We ran r2SCAN on Na<sub>3</sub>O<sub>4</sub>Ta (#13) and found that its self-trapping energy E<sub>ST</sub> for electrons is 0.87 eV, its electron polaron level depth (E<sub>CBM</sub> − ε<sub>pol</sub>) is 2.25 eV and its depth of the self-trapped electron level on Ta is 2.25 eV.

We ran r2SCAN on Ca<sub>3</sub>O<sub>8</sub>V<sub>2</sub> (#15) and found that its self-trapping energy E<sub>ST</sub> for electrons is 0.87 eV, its electron polaron level depth (E<sub>CBM</sub> − ε<sub>pol</sub>) is 1.94 eV and its depth of the self-trapped electron level on V is 1.94 eV.

When scheelite-type CaMoO<sub>4</sub> (#88) is calculated with r2SCAN, the self-trapping energy E<sub>ST</sub> for electrons is 0.70 eV, the electron polaron level depth (E<sub>CBM</sub> − ε<sub>pol</sub>) is 1.69 eV and the depth of the self-trapped electron level on Mo is 1.69 eV.

When CaAl2ThO6 (P21/m) is calculated with r2SCAN, the self-trapping energy E<sub>ST</sub> for electrons is 0.70 eV and the electron polaron level depth (E<sub>CBM</sub> − ε<sub>pol</sub>) is 1.67 eV.

We ran r2SCAN on KMoNaO<sub>4</sub> (#63) and found that its self-trapping energy E<sub>ST</sub> for electrons is 1.19 eV, its electron polaron level depth (E<sub>CBM</sub> − ε<sub>pol</sub>) is 2.64 eV and its depth of the self-trapped electron level on Mo is 2.64 eV.

We ran r2SCAN on Li<sub>3</sub>O<sub>4</sub>Ta (#217) and found that its self-trapping energy E<sub>ST</sub> for electrons is 0.69 eV, its electron polaron level depth (E<sub>CBM</sub> − ε<sub>pol</sub>) is 2.03 eV and its depth of the self-trapped electron level on Ta is 2.03 eV.

When KVO<sub>3</sub>·H<sub>2</sub>O (#62) is calculated with r2SCAN, the self-trapping energy E<sub>ST</sub> for electrons is 1.01 eV, the electron polaron level depth (E<sub>CBM</sub> − ε<sub>pol</sub>) is 2.17 eV and the depth of the self-trapped electron level on V is 2.17 eV.

We ran r2SCAN on Ca<sub>2</sub>O<sub>7</sub>V<sub>2</sub> (#12) and found that its self-trapping energy E<sub>ST</sub> for electrons is 0.57 eV and its electron polaron level depth (E<sub>CBM</sub> − ε<sub>pol</sub>) is 1.41 eV.

We ran r2SCAN on gamma-MoNa<sub>2</sub>O<sub>4</sub> and found that its self-trapping energy E<sub>ST</sub> for electrons is 1.07 eV, its electron polaron level depth (E<sub>CBM</sub> − ε<sub>pol</sub>) is 2.51 eV and its depth of the self-trapped electron level on Mo is 2.51 eV.

When AlLi<sub>7</sub>O<sub>10</sub>Ta<sub>2</sub> (#2) is calculated with r2SCAN, the self-trapping energy E<sub>ST</sub> for electrons is 1.12 eV, the electron polaron level depth (E<sub>CBM</sub> − ε<sub>pol</sub>) is 2.61 eV and the depth of the self-trapped electron level on Ta is 2.61 eV.

We ran r2SCAN on K<sub>2</sub>MoO<sub>4</sub> (#12) and found that its self-trapping energy E<sub>ST</sub> for electrons is 0.99 eV, its electron polaron level depth (E<sub>CBM</sub> − ε<sub>pol</sub>) is 2.27 eV and its depth of the self-trapped electron level on Mo is 2.27 eV.

We ran r2SCAN on β-Li2TiO3 (C2/c) and found that its self-trapping energy E<sub>ST</sub> for electrons is 0.70 eV, its electron polaron level depth (E<sub>CBM</sub> − ε<sub>pol</sub>) is 1.81 eV and its depth of the self-trapped electron level on Ti is 1.81 eV.

We ran r2SCAN on BaO<sub>8</sub>Rb<sub>2</sub>W<sub>2</sub> (#15) and found that its self-trapping energy E<sub>ST</sub> for electrons is 1.21 eV, its electron polaron level depth (E<sub>CBM</sub> − ε<sub>pol</sub>) is 2.79 eV and its depth of the self-trapped electron level on W is 2.79 eV.

We ran r2SCAN on NaVO2(OH)2 (Fdd2) and found that its self-trapping energy E<sub>ST</sub> for electrons is 1.35 eV, its electron polaron level depth (E<sub>CBM</sub> − ε<sub>pol</sub>) is 3.59 eV and its depth of the self-trapped electron level on V is 3.59 eV.